DFT results

SiGe7 in Cm, at 2 GPa by PET-OMAD-S (machine-learned potential) → volume per atom 21.8 A^3/atom